According to r²SCAN+rVV10, La-doped rutile TiO2 with 1 La replacing Ti and 1 interstitial H per 8 formula units (lowest in energy of the arrangements tried, cell shape and volume relaxed, space group P1) (remark: not checked against measurements; the rutile cell is partly reconstructed) has an O character of the VBM of 0.96, a Ti-projected weight of the conduction band edge of 0.93 and an O-projected weight of the conduction band edge of 0.06.
At the PBEsol on HSE06 geometries level, H at an interstitial site next to an Al atom occupying a Si lattice site in sinoite (Si2N2O) (charge -1, spin 1/2, about C1 symmetry, nucleus: Al with 1 O at 1.71 Å and 3 N at 1.83 to 1.84 Å, part of the defect, 3.29 Å from the atom with the most spin) (remark: this charge is never the stable one) shows an e²qQ/h of ²⁷Al of 2.58 MHz and a net spin within the atom's Voronoi cell of 0.000 electrons.
At the DFT (LDA) level, TiO2 in the anatase structure with Ti-site substitution of 4 Hf per 8 f.u. (SQS, no configurational averaging, zero-stress cell, space group: P21, axes: ideal anatase, a ≤ b, single domain, strain-clamped, 0 K) (remark: the same calculation in r2SCAN+rVV10 missed its lab check; seems to include a switch that may be irreversible; the cell is polar, so this may be a frozen ferroelectric's response) shows a large-signal permittivity along b over ±1 MV/cm of 73.9, an induced dipole moment per unit volume along b at 1 MV/cm (dielectrically stiffer sense) of 4.49 μC cm⁻², an ESD at 1 MV/cm along b (stiffer bias polarity) of 1.85 J/cm³, a b-axis polarization induced by a 1 MV/cm field of the softer polarity of 8.42 μC cm⁻² and a charged energy density for a b-axis field of 1 MV/cm with the dielectrically softer polarity of 2.10 J/cm³.
According to LAK + defect scattering theory, Si at an interstitial site in Al3 Ni2 (space group P-3m1) (remark: not checked against measurements) has an orientationally averaged specific residual resistivity (dilute limit) of 11.7 μΩ cm per at.%.
According to transition-state theory on rev-vdW-DF2//r²SCAN+rVV10, the reaction PH2C(CH3)3(g) → PHC(CH3)3* + H* (dissociative adsorption) at neighbouring atoms of two dimers in one row (bare Si and bare Si) on clean Si(001)-2×1 (2.36 nm² cell) (remark: r2SCAN+rVV10 missed its lab check on barriers; the path was followed in a higher electronic state) has a log10 of the rate coefficient in s⁻¹ for crossing the barrier out of the adsorbed state at 400 °C of 9.9, a log10 of the rate coefficient in s⁻¹ for crossing the barrier out of the adsorbed state at 600 °C of 10.6, a log10 of the rate coefficient in s⁻¹ for crossing the barrier out of the adsorbed state at 800 °C of 11.1 and a log10 of the rate coefficient in s⁻¹ for crossing the barrier out of the adsorbed state at 1000 °C of 11.4.
At the rev-vdW-DF2//r²SCAN+rVV10 level, the reaction SiMe3Cl → C3H8ClSi* + H* (by C-H scission, with the H going to the surface's N; SiMe3Cl = chlorotrimethylsilane) on clean TiN(100) surface (supercell area of 1.16 nm²) (remark: r2SCAN+rVV10 missed its lab check on barriers; its electronic state is in doubt) shows a barrier height measured from the adsorbed state of 1.08 eV and a saddle-point energy relative to the isolated reactants of 0.51 eV.
According to DFT-r2SCAN, an O atom (bonded to 3 In and 1 Zn at 2.04 to 2.21 Å) in a-In-Zn-O (cation ratio In:Zn = 1:2) (undefected host, quenched structure no. 1) (remark: such values missed their lab check; a learned potential made the glass) has a nuclear quadrupole coupling constant C_Q of ¹⁷O of 2.29 MHz and an electric field gradient asymmetry parameter of 0.06.
At the DFT-HSE06 level, Mn on Hf's site in monoclinic HfO2 (space group P21/c) (charge +2, spin 5/2, about C1 symmetry, nucleus: O with 1 Mn at 1.83 Å and 2 Hf at 2.12 to 2.17 Å, 1.83 Å from the atom with the most spin) shows an oxygen-17 hyperfine interaction tensor eigenvalue closest to zero of -1.92 MHz, a ¹⁷O principal hyperfine coupling constant (middle by magnitude) of 5.82 MHz, a largest-magnitude principal value of the ¹⁷O hyperfine tensor of -10.1 MHz and a core correction A1c to the ¹⁷O Fermi-contact hyperfine coupling of 2.45 MHz.
At the r²SCAN+rVV10 level, tetragonal P42/nmc ZrO2 with Si substituting 6.25% of the cations (+2% biaxial strain relative to the polar phase's (001) plane, lowest-energy orientation for this phase, one Zr30Si2O64 SQS cell) (remark: not checked against measurements; the tetragonal cell is distorted, and is tetragonal only on average) shows a shortest axis of the pseudocubic unit cell of 5.014 Å, an intermediate pseudocubic lattice parameter of 5.150 Å and a largest of the three pseudocubic cell lengths of 5.412 Å.
According to ωB97M-V//ωB97X-D3(BJ), gaseous Ru(OMe) (name: methoxoruthenium) (remark: a ground state's spin is unsure; not a one-electron transition, so may not be a spectrum's first strong band) has a change in anion energy upon geometry optimization from the neutral structure of -0.17 eV.
At the r²SCAN+rVV10 level, a surface Ru atom (bonded to 2 H and 9 Ru, and to N of the adsorbate; 0.2 Å above the adsorbate-free surface's top heavy atom) beside reacted Sn(NMe2)4 (split into C6H18N3Sn (on Ru) and C2H7N (with H from the slab, with no bond to the surface)) on Ru(0001)-(1×1)-H with H in all fcc hollows (adsorption density 0.99 nm⁻²) (remark: other products may be lower) shows a min. Ru-H bond distance of 1.82 Å, a longest Ru–H bond of 1.83 Å, a shortest Ru-Ru bond distance of 2.63 Å, a longest Ru-Ru bond distance of 2.80 Å and a Ru(surface)-N(adsorbate) bond distance of 2.33 Å.
According to LAK on r²SCAN geometries, an O atom (bonded to 1 In and 2 Ga at 1.87 to 2.09 Å) in amorphous multicomponent oxide with In, Ga and Zn cations in a mole ratio of 1:1:2 (undefected host, quenched structure no. 3) (remark: such values missed their lab check; a learned potential made the glass) has a nuclear quadrupole coupling constant C_Q of ¹⁷O of 3.49 MHz.
According to DFT-r2SCAN, O_i defect in amorphous In-Ga oxide, cation ratio In:Ga = 1:2 (peroxide-type site, coordination in charge state 0: O_a (Ga 1.95 Å, In 2.36 Å), O_b (Ga 1.91 Å, In 2.17 Å), Fermi level: CBM, reference: ½O2) (remark: a learned potential made the glass; not checked against measurements, and a related check on crystals missed; one site in one model; includes a lasting rearrangement of the glass) has an energy of formation for charge state -2 of -1.27 eV.
According to DFT-r2SCAN, the P-for-Al substitution at the coincidence-type interphase boundary between (111)-oriented Al3Sc and (0001)-oriented Ti (interfacial solute density of one atom per 0.87 nm², 1:4 surface cells in coincidence at 0°, titanium layer strained by -1.6% and -1.6%) (remark: not checked against measurements; an idealized interface, with no sites tried inside the Ti; a lower structure may exist; a lower, rearranged form isn't counted) has a minimum segregation energy over all sites, relative to a substitutional site in bulk Al3Sc (negative if bound) of -1.00 eV.
According to ωB97M-V/SMD//B3LYP-D4, the breaking of the Si-O bond in a cluster model of SiO2, Si(OH)3-OSi(OH)3, on reaction with H2SO4 in the aqueous phase (associative mechanism, 3 additional explicit waters, preformed etchant complex at 1 mol/L) (remark: this method missed its lab check) has an electronic energy of the post-reaction complex with respect to the separated reactants of -41.2 kJ/mol.
At the LAK ΔSCF on r²SCAN geometries level, an O atom (neighbours In at 2.03 Å (which has 4 O), In at 2.15 Å (5 O), In at 2.36 Å (6 O); 1.37 Å from the defect) at an O vacancy (charge +2; the missing O was bonded to 3 In; nearest metals In at 2.1 Å, In at 2.3 Å, In at 2.5 Å, In at 2.9 Å and In at 3.4 Å) in amorphous multicomponent oxide with In, Ga and Zn cations in a mole ratio of 10:1:1 (remark: not checked against measurements; a learned potential made the glass; without the cell's charged background, about 0.2 eV higher per unit of positive charge) shows an O 1s BE shift vs. mean O BE of the defect-free film of 0.32 eV.
According to HSE06 + one-dimensional multiphonon theory, Fe on Ga's site in InGaZnO4 (space group P2/m) (with its cations ordered, net spin 4 μB at charge +1 and 5 μB at charge 0) (remark: other routes probably dominate; such values missed their lab check badly, and real capture can be far faster) has a hole capture cross section by direct multiphonon emission at 300 K for the defect in charge state 0 of 4e-17 cm², a hole capture cross section by direct multiphonon emission at 150 K for the defect in charge state 0 of 5.5e-17 cm², a hole capture cross section by direct multiphonon emission at 450 K for the defect in charge state 0 of 3.3e-17 cm², a Cp (300 K, direct multiphonon capture, defect charge q = 0 before capture) of 3.3e-10 cm³/s and a thermal activation energy of σp near 300 K, hole capture by the defect in charge state 0 of -0.01 eV.
At the HSE06-D3(BJ)//r²SCAN+rVV10 level, the reaction Hf(NEtMe)4 → Hf(NEtMe)3* + NEtMe* (Hf(NEtMe)4 = tetrakis(ethylmethylamido)hafnium) on bare amorphous Al2O3 (1.11 nm² cell) (remark: r2SCAN+rVV10 missed its lab check on barriers; an unconfirmed saddle; crowded by its periodic images; includes a rearrangement of the surface; one patch of a glass that a learned potential made) shows a barrier height measured from the adsorbed state of 1.21 eV.
According to PBEsol + defect scattering theory, an Ar atom occupying a Si lattice site in Co1 Si1 (space group P213) (remark: not checked against measurements; only the initial slope, as a whole at.% may add far less; it's magnetic in only some functionals; may not be converged with the cell's size) has a specific residual resistivity (dilute limit) of 1390 μΩ cm per at.%.
At the B2GP-PLYP-D3(BJ)//ωB97X-D3(BJ) level, the dissociative attachment process e + ZrCl3(NC4H8) → Cl⁻ + ZrCl2(NC4H8) in the gas phase (ligand: pyrrolidino) (remark: not checked against measurements) shows a 0 K thermochemical threshold energy of 1.57 eV.
According to LDA on PBEsol geometries, Ta randomly substituted for Si in Si1 Ta2 (space group I4/mcm) (defect-to-lattice-site ratio 6.2:100, corresponding to 19% of the silicon positions) (remark: many defects may have changed form on relaxing) has a density of states at the Fermi level of 0.69 states/(eV atom).
At the HSE06 on r²SCAN+rVV10 geometries level, Hf0.5Zr0.5O2 in the tetragonal P42/nmc structure with Bi replacing 12.5% of the cations, charge-balanced by vacancies on 3.12% of the O sites (relaxed lattice parameters and positions (zero stress), one Hf14Zr14Bi4O62 SQS, no configurational averaging) (remark: the same calculation in r2SCAN+rVV10 missed its lab check; the tetragonal cell is distorted, and is tetragonal only on average) shows an E − E_Pca2_1 of -5.8 meV per formula unit.
At the PBE0-D3(BJ)//ωB97X-D3(BJ) level, the gas-phase reaction e + TeCl(NCO) → NCO⁺ + TeCl + 2e (remark: not checked against measurements) shows a 0 K thermochemical threshold energy of 14.21 eV.
According to r²SCAN + Landauer transport, the fcc Rh(111) – a-Ti3SiN4 – fcc Rh(111) junction, a-Ti3SiN4 melt-quenched and about 10 Å thick (lowest-energy of 3 small samples, listed bottom to top, close-packed rows parallel, both leads aligned) (remark: this method missed its lab check on sharp joins of pure metals; a learned potential made the glass) has a resistance–area product (RA) of 9.96 fΩ m², a mean reflection coefficient for electrons of 95.7 % and a Landauer conductance divided by cross-sectional area of 0.09602 ×10¹⁵ S/m².
At the r²SCAN on HSE06 geometries level, a Co atom occupying a Ga lattice site in monoclinic Ga2O3 (q = +1, S = 1/2, 6-fold coordinated Ga site with a mean O–Ga distance of 2.00 Å, approximate Cs symmetry) shows a spin population summed over all Co atoms of 0.83 electrons, a spin population summed over all Ga atoms of 0.00 electrons and a spin population summed over all O atoms of 0.17 electrons.
According to r²SCAN+rVV10, one triplet O2 molecule in SiO2 in the amorphous state (lowest-energy interstitial site of one cell, centre 2.94 Å from the nearest pristine host atom, shortest nonbonded contact O···O 2.97 Å) (remark: not checked against measurements; a learned potential made the glass; the search can miss sites where the gas takes an electron or reacts) has an incorporation energy relative to the isolated gas species (negative if bound) of -0.27 eV and a zero-point vibrational energy (ZPVE) correction to the solution energy of 0.02 eV.
According to DFT (LDA), Al,Ta co-doped antipolar orthorhombic Pbca Hf0.5Zr0.5O2 with 12.5% Al and 12.5% Ta on the cation sites (relaxed lattice parameters and positions (zero stress), one Hf12Zr12Al4Ta4O64 SQS, no configurational averaging) (remark: not checked against measurements) has a shortest axis of the pseudocubic unit cell of 4.902 Å, an intermediate pseudocubic lattice parameter of 4.969 Å and a largest of the three pseudocubic cell lengths of 5.133 Å.
At the rev-vdW-DF2 level, MoCl5 adsorbed on the bare (110) facet of Mo (adsorbed without dissociation, 0.89/nm²) (remark: the same calculation in r2SCAN+rVV10 missed its lab check; at best metastable, as a reacted form is lower in r2SCAN+rVV10) shows an E_ads (negative for stable adsorption) of -6.32 eV.
According to ωB97M-V//r²SCAN+rVV10, the reaction Al(HCOO)* + F* + HCOOH(g) → Al(HCOO)2* + HF(g) at a top Al atom (originally bonded to 5 F) on α-AlF3(01-12) at its fivefold site (1.92 nm² cell) (remark: not checked against measurements; a state may be metastable) has a reaction energy of ligand uptake of 0.04 eV.
At the DFT-r2SCAN level, an N vacancy near the interface of pseudomorphic Al0.25Ga0.75N on GaN(0001) (3.5 Å into the Al0.25Ga0.75N from interface 1, the Ga face, (0001), of GaN against Al0.25Ga0.75N, at a site bonded to 1 Al + 3 Ga) (remark: one site in one model; a metastable level in HSE06; the same calculation in HSE06 missed its lab check) shows a (+3/+2) charge transition level above the VBM of GaN of 0.14 eV.
At the RPBE ΔSCF on r²SCAN+rVV10 geometries level, a C atom (bonded to 3 H and O; one of 3 alike) of intact adsorbed Si(nPr)(OMe)3 on bare Cu(111) slab (adsorption density 0.67 nm⁻²) (remark: not checked against measurements) shows a core-level C 1s binding-energy shift (relative to C bonded to 3 H and O in gaseous Si(nPr)(OMe)3, after adding the adsorbate-free surface's work function) of -0.85 eV.
At the CCSD(T)//ωB97X-D3(BJ) level, the dissociative attachment process e + SiFCl2Br → Cl⁻ + SiFClBr in the gas phase (remark: not checked against measurements) shows a 0 K thermochemical threshold energy of 1.23 eV.